Calculations on Ag$_2$ZnCl$_4$ [I-42m] with r²SCAN+rVV10 yield a density of 3.86 g cm⁻³, an energy relative to competing phases of 55 meV/atom and an atomisation energy per atom of 2.83 eV/atom.